Q: What does ωB97M-V//r2SCAN+rVV10 give for the ligand transfer Cl* + Hacac → acac* + HCl, which hands acac to a top Zn atom (originally bonded to 4 Cl) on δ-ZnCl2(100) (1.82 nm² cell) (remark: r2SCAN+rVV10 missed its lab check on barriers; a lower path may exist)?
A: The activation barrier (from the adsorbed state) is 1.58 eV, the transition-state energy (relative to the separated reactants) is 0.76 eV and the reverse barrier (from the adsorbed products) is 0.38 eV.

Q: What does ωB97M-V//r2SCAN+rVV10 give for the reaction O-H* + FeCp2 → O-Fe(C5H5)* + CpH (first ligand exchange) on α-cristobalite SiO2(101) with 4.9 single Si-OH groups per nm² (1.63 nm² cell) (remark: r2SCAN+rVV10 missed its lab check on barriers; a higher saddle may lie on the way; a spin crossing wasn't calculated; a structure isn't fully relaxed; its electronic state is in doubt; the path was followed in a higher electronic state)?
A: The activation barrier (from the adsorbed state) is 2.11 eV, the transition-state energy (relative to the separated reactants) is 1.34 eV, the reverse barrier (from the adsorbed products) is 0.90 eV and the overall barrier (largest rise from any state to a later one, desorption included) is 2.11 eV.

Q: What does rev-vdW-DF2//r2SCAN+rVV10 give for the etch step *Ga + *PH2 + HCl(g) → *Ga-Cl + PH3(g) (HCl turning PH2 into PH3; once the site has reacted with 2 HCl) on bare GaP(110) (1.25 nm² cell) (remark: not checked against measurements; a lower path may exist; the saddle may be that of another motion)?
A: The activation barrier (from the adsorbed state) is 0.70 eV, the transition-state energy (relative to the separated reactants) is 0.31 eV and the reverse barrier (from the adsorbed state) is 0.68 eV.

Task: estimate the RPBE//r2SCAN+rVV10 result for the reaction Al(CH3)3(g) → Al(CH3)2* + CH3* (dissociative adsorption; Al(CH3)2 goes to the In rest atom and CH3 to the In adatom) at an adatom and the nearest rest atom (bare In and bare In) on clean InN(0001) with a 2×2 In-adatom reconstruction (1.30 nm² cell) (remark: r2SCAN+rVV10 missed its lab check on barriers).
Answer: activation barrier (largest rise from a minimum to a saddle) 0.52 eV, reverse barrier (from an intermediate) 0.18 eV and overall barrier (largest rise from any state to a later one) 0.58 eV

Q: What does r2SCAN+rVV10 give for the reaction GeH3SiH3(g) → GeH3* + SiH3* (dissociative adsorption; GeH3 goes to the Si adatom and SiH3 to the Si rest atom) at an adatom and the nearest rest atom (bare Si and bare Si) on clean Si(111)-(2×2) with adatoms (1.54 nm² cell) (remark: this method missed its lab check on barriers)?
A: The activation barrier (from the adsorbed state) is 0.44 eV, the transition-state energy (relative to the separated reactants) is 0.07 eV, the reverse barrier is 2.23 eV and the overall barrier (largest rise from any state to a later one) is 0.44 eV.

Q: What does r2SCAN+rVV10 give for the reaction WCl5 → WCl4* + Cl* (dissociative adsorption) on clean Cu(100) (1.01 nm² cell) (remark: this method missed its lab check on barriers)?
A: The activation barrier (from the adsorbed state) is 0.19 eV, the transition-state energy (relative to the separated reactants) is -3.24 eV and the reverse barrier is 0.16 eV.

Q: What does RPBE//r2SCAN+rVV10 give for the reaction O-H* + O-AlBr2* → (O)2AlBr* + HBr (later ligand exchange; following O-H* + AlBr3 → O-AlBr2* + HBr; the grafted Al is bonded to one O and two OH of the surface) on hydroxylated α-Al2O3 substrate, (0001) face, bridging OH site density 15.3 nm⁻² (1.37 nm² cell) (remark: r2SCAN+rVV10 missed its lab check on barriers)?
A: The activation barrier is 0.43 eV, the reverse barrier (largest rise from a minimum to a saddle) is 0.26 eV and the overall barrier (largest rise from any state to a later one, desorption included) is 0.43 eV.

Task: estimate the HSE06-D3(BJ)//r2SCAN+rVV10 result for the reaction WF6 → WF5* + F* (dissociative adsorption) on bare InP(110) (1.47 nm² cell) (remark: r2SCAN+rVV10 missed its lab check on barriers).
Answer: activation barrier (from the adsorbed state) 0.79 eV, transition-state energy (relative to the separated reactants) -0.07 eV, reverse barrier 0.42 eV and overall barrier (largest rise from any state to a later one) 0.79 eV

Q: What does RPBE//r2SCAN+rVV10 give for the etch step CH2F2(g) → CH2F (on 1 O) + F (on 1 Ge) (CH2F2 breaking its C-F bond) on adsorbate-free rutile GeO2(110) (1.07 nm² cell) (remark: not checked against measurements; sensitive to the slab's thickness)?
A: The activation barrier (from the adsorbed state) is 1.27 eV, the transition-state energy (relative to the separated reactants) is 1.41 eV, the reverse barrier is 2.28 eV and the overall barrier (largest rise from any state to a later one) is 1.41 eV.

Q: What does RPBE//r2SCAN+rVV10 give for the reaction CH3(g) + H* → CH4(g) (abstraction by a radical) at a surface N atom on H-precovered GaN(000-1) (H on three top atoms in four, 1.05 nm² cell) (remark: r2SCAN+rVV10 missed its lab check on barriers)?
A: The activation barrier (from the adsorbed state) is 0.45 eV, the transition-state energy (relative to the separated reactants) is 0.45 eV and the reverse barrier (from the adsorbed products) is 0.48 eV.

Q: What does rev-vdW-DF2//r2SCAN+rVV10 give for the etch step (*Ge)3GeBr + HCl(g) → (*Ge)2GeBrCl + *GeH (HCl breaking the Ge-Ge back bond) on Ge(111) capped by a monolayer of H, one on each topmost Ge (1.25 nm² cell) (remark: r2SCAN+rVV10 missed its lab check on barriers)?
A: The activation barrier (from the adsorbed state) is 1.94 eV, the transition-state energy (relative to the separated reactants) is 1.72 eV and the reverse barrier is 1.15 eV.

Task: estimate the RPBE//r2SCAN+rVV10 result for the ligand transfer F* + AlCl(CH3)2 → Cl* + AlF(CH3)2, which hands Cl to a top Zr atom (originally bonded to 5 F and 3 O; already with 2 Cl in place of as many F) on fluorinated (-111) surface of monoclinic ZrO2 with 18.0 F atoms per nm² (1.33 nm² cell) (remark: r2SCAN+rVV10 missed its lab check on barriers; the starting surface has a lower form; the surface is metastable, as it has a lower form).
Answer: activation barrier (from the adsorbed state) 0.93 eV, transition-state energy (relative to the separated reactants) 0.93 eV and reverse barrier (from the adsorbed products) 0.55 eV

Task: estimate the r2SCAN on r2SCAN+rVV10 geometries result for the reaction Ge-Ge + H2S → Ge-SH + H-Ge of one molecule with one Ge-Ge bond in amorphous-phase GeSe (at one 2.6 Å bond picked for a low transition state, with the attacked Ge bonded to 2 Se and 1 Ge, and the leaving Ge to 2 Se and 2 Ge at angles of 103°, 110° and 127° to the bond) (remark: barely checked against measurements; a learned potential made the glass; other bonds change too; probably about 0.2 eV too low, to judge by coupled cluster on molecules).
Answer: activation barrier (from the molecule's lowest state beside the bond) 0.50 eV

Q: What does rev-vdW-DF2//r2SCAN+rVV10 give for the etch step (*N)2(*NH)SiF + HF(g) → (*N)2SiF2···*NH2 (HF adding across the Si-N back bond (to *NH), with a neighbouring group of the surface as the proton's relay) on β-Si3N4(0001) with 6.0 OH and 6.0 NH per nm² (1.50 nm² cell) (remark: r2SCAN+rVV10 missed its lab check on barriers; the surface is metastable, as it has a lower form)?
A: The activation barrier (from the adsorbed state) is 1.24 eV.

Q: What does rev-vdW-DF2//r2SCAN+rVV10 give for the reaction CH3* + H* → CH4(g) (recombinative desorption) at two top atoms that face each other across a trough (Ge-CH3 and Sn-H) on otherwise H-passivated Ge(110) surface (1.36 nm² cell) (remark: r2SCAN+rVV10 missed its lab check on barriers)?
A: The activation barrier (from the start of the path) is 1.84 eV and the reverse barrier (from the adsorbed products) is 1.43 eV.

Task: estimate the RPBE//r2SCAN+rVV10 result for the reaction O-H* + In(acac)3 → O-In(acac)2* + Hacac (first ligand exchange) on wurtzite ZnO(0001) with a bridging hydroxyl coverage of 5.6 OH/nm² (1.08 nm² cell) (remark: r2SCAN+rVV10 missed its lab check on barriers; a higher saddle may lie on the way; crowded by its periodic images; the polar slab has an unscreened field).
Answer: activation barrier (from the adsorbed state) 0.85 eV, transition-state energy (relative to the separated reactants) 1.70 eV and reverse barrier (from the adsorbed products) 0.20 eV

Task: estimate the RPBE//r2SCAN+rVV10 result for the etch step (*NH)(*O)Si(OH)2 + H2O(g) → (*O)Si(OH)3 + *NH2 (H2O breaking the Si-N back bond, with a neighbouring group of the surface as the proton's relay; once the site has reacted with 1 H2O) on a-Si2N2O with coverages of 1.7 nm⁻² for NH2, 3.4 nm⁻² for OH and 3.4 nm⁻² for NH (at the Si that starts bonded to O at 1.62, O at 1.63, O at 1.66 and N at 1.71 Å, whose 1.71 Å bond breaks, 1.18 nm² cell) (remark: r2SCAN+rVV10 missed its lab check on barriers; its edge-sharing tetrahedra may be unusually reactive; one patch of a glass that a learned potential made; one site of one small amorphous model; the surface is metastable, as it has a lower form).
Answer: activation barrier (from the adsorbed state) 2.49 eV, transition-state energy (relative to the separated reactants) 2.05 eV and reverse barrier 0.72 eV

Task: estimate the HSE06-D3(BJ)//r2SCAN+rVV10 result for the etch step (*Ge)2(*SiH)Ge• + C2F6(g) → (*Ge)2(*SiH)GeF + CF3(CF2)(g) (the dangling bond taking F from C2F6) on Si0.5Ge0.5(100)-2×1 with one H saturating the dangling bond of each dimer atom (1.22 nm² cell) (remark: this method missed its lab check on barriers; one random arrangement of the alloy; semilocal DFT tends to lower or remove radicals' barriers).
Answer: activation barrier (from the adsorbed state) 1.54 eV, transition-state energy (relative to the separated reactants) 1.34 eV, reverse barrier (from the adsorbed products) 1.02 eV and overall barrier (largest rise from any state to a later one, desorption included) 1.54 eV

Task: estimate the HSE06-D3(BJ)//r2SCAN+rVV10 result for the etch step (*C)2(*CH)CH + HF(g) → (*C)2(*CH)CF + H2(g) (HF replacing H) on (2×1)-reconstructed diamond(100) surface, each dimer carbon bonded to a single H (1.01 nm² cell) (remark: r2SCAN+rVV10 missed its lab check on barriers).
Answer: activation barrier (from the adsorbed state) 4.23 eV, transition-state energy (relative to the separated reactants) 4.09 eV, reverse barrier (from the adsorbed products) 3.34 eV and overall barrier (largest rise from any state to a later one, desorption included) 4.23 eV

Q: What does rev-vdW-DF2//r2SCAN+rVV10 give for the reaction O-H* + O-Sn(OH)3* → (O)2Sn(OH)2* + H2O (condensation; following O-H* + SnCl4 → O-SnCl3* + HCl and then O-SnCl3* + H2O → O-SnCl2(OH)* + HCl and then O-SnCl2(OH)* + H2O → O-SnCl(OH)2* + HCl and then O-SnCl(OH)2* + H2O → O-Sn(OH)3* + HCl; the grafted Sn is bonded to one O and one OH of the surface) on hydroxylated rutile SnO2(110) with 4.7 terminal and 4.7 bridging OH groups per nm² (1.29 nm² cell) (remark: not checked against measurements; sensitive to the slab's thickness)?
A: The activation barrier is 0.00 eV and the overall barrier (largest rise from any state to a later one, desorption included) is 1.06 eV.

Task: estimate the HSE06-D3(BJ)//r2SCAN+rVV10 result for the etch step CF3I(g) → CF3 (on 1 In) + I (on 1 As) (CF3I breaking its C-I bond) on bare (110) facet of InAs (1.57 nm² cell) (remark: not checked against measurements).
Answer: activation barrier (from the adsorbed state) 1.06 eV, transition-state energy (relative to the separated reactants) 0.34 eV and reverse barrier 1.12 eV

Task: estimate the RPBE//r2SCAN+rVV10 result for the ligand transfer F* + CCl4 → Cl* + CFCl3, which hands Cl to a top Hf atom (originally bonded to 6 F) on (100) facet of HfF4 (1.52 nm² cell) (remark: r2SCAN+rVV10 missed its lab check on barriers).
Answer: activation barrier (from the adsorbed state) 0.89 eV, transition-state energy (relative to the separated reactants) 1.28 eV and reverse barrier (from an intermediate) 0.07 eV

Q: What does RPBE//r2SCAN+rVV10 give for the etch step *InF3 + *O + HF(g) + HF(g) → *InF3-F + *O-H + HF(g) (HF splitting its H-F bond over InF3 and O, with a second HF as the proton's relay) on fluorinated (111) surface of bixbyite In2O3 (10.1 F per nm²) (at a site with one In that starts bonded to O at 2.09, O at 2.17, O at 2.29, F at 2.11, F at 2.16 and F at 2.24 Å, 1.78 nm² cell) (remark: not checked against measurements; a higher saddle may lie on the way; a lower path may exist; a surface atom is also pulled from its site; the saddle covers only a later part of the step; the surface has many forms, and lower ones may exist)?
A: The activation barrier (from the adsorbed state) is 0.73 eV, the transition-state energy (relative to the separated reactants) is 0.26 eV and the overall barrier (largest rise from any state to a later one, desorption included) is 0.73 eV.

Q: What does rev-vdW-DF2//r2SCAN+rVV10 give for the ligand transfer F* + Zn(C2H5)2 → C2H5* + ZnF(C2H5), which hands C2H5 to a top Al atom (originally bonded to 4 F and 2 O) on amorphous AlOF model (1.39 nm² cell) (remark: r2SCAN+rVV10 missed its lab check on barriers; one site of one small amorphous model; the starting site has a lower form)?
A: The activation barrier (from the adsorbed state) is 1.05 eV, the transition-state energy (relative to the separated reactants) is 0.54 eV and the reverse barrier (from the adsorbed products) is 0.25 eV.

Task: estimate the rev-vdW-DF2//r2SCAN+rVV10 result for the etch step CF4(g) → CF3 (on 2 Zr) + F (on 1 Zr) (CF4 breaking its C-F bond) on bare (100) facet of ZrN (1.36 nm² cell) (remark: not checked against measurements; its electronic state is in doubt).
Answer: activation barrier (from the adsorbed state) 0.55 eV, transition-state energy (relative to the separated reactants) 0.34 eV, reverse barrier 3.73 eV and overall barrier (largest rise from any state to a later one) 0.55 eV

Task: estimate the RPBE//r2SCAN+rVV10 result for the reaction O-H* + AlMe3 → O-AlMe2* + CH4 (first ligand exchange) on hydroxylated m-HfO2(-111) (2.3 terminal OH, 2.3 bridging OH and 2.3 H2O per nm²) (1.31 nm² cell) (remark: r2SCAN+rVV10 missed its lab check on barriers; other bonds change too).
Answer: activation barrier (from the adsorbed state) 0.23 eV

Q: What does r2SCAN+rVV10 give for the ligand transfer F* + CF3COOH → CF3COO* + HF, which hands CF3COO to a top Li atom (originally bonded to 5 F) on LiF(100) (1.18 nm² cell) (remark: this method missed its lab check on barriers; a lower path may exist; no saddle was found; the barrier may be largely the molecule's release from another site; the ligand ends on another atom)?
A: The activation barrier (from the adsorbed state) is 0.97 eV.

Q: What does PBE0-D3(BJ) on r2SCAN+rVV10 geometries give for the reaction B-O + HCl → B-Cl + H-O of one molecule with one B-O bond in borosilicate glass with four B to 15 Si (modelled as Si30B8O72) (at the bond with the lowest transition state found) (remark: barely checked against measurements; the glass is a bond-switching model; probably about 0.2 eV too low, to judge by coupled cluster on molecules; the attacked bond doesn't fully break)?
A: The activation barrier (from the molecule's lowest state beside the bond) is 0.94 eV.

Task: estimate the r2SCAN on r2SCAN+rVV10 geometries result for the reaction Si-H + CH3OH → Si-OCH3 + H2 of one molecule with one Si-H bond in hydrogenated amorphous silicon, with 10% H (modelled as H12Si108) (at one 1.49 Å bond picked for a low product, with the attacked Si bonded to 1 H and 3 Si, and the leaving H to 1 Si) (remark: barely checked against measurements; a learned potential made the glass; probably about 0.2 eV too low, to judge by coupled cluster on molecules).
Answer: activation barrier (from the molecule's lowest state beside the bond) 1.37 eV

Task: estimate the r2SCAN+rVV10 result for the reaction Te (adatom) + Sb (top layer) → Te (top layer) + Sb (adatom) (an adatom's exchange into the top layer) on bare GaSb(110) surface (1.58 nm² cell) (remark: not checked against measurements).
Answer: activation barrier 0.69 eV and reverse barrier 0.96 eV

Q: What does r2SCAN+rVV10 give for the reaction O2 → O* + O* (dissociative adsorption) on clean Ta(110) (1.23 nm² cell) (remark: this method missed its lab check on barriers; no saddle was found)?
A: The activation barrier (from the start of the path) is 0.00 eV.